DFT results

## HfVSi₄ in Amm2, orthorhombic
GGA-PBE results
a: 3.605 angstrom
length of lattice vector b: 3.567 angstrom
c-axis length: 13.80 angstrom
crystallographic density Dx: 6.399 g/cm3
average nearest-neighbor distance: 2.521 angstrom
shortest interatomic distance d_min: 2.401 angstrom

## Ba3Pb7Ge2 in C2/m
GGA-PBE results
V/N: 33.0 Å³/atom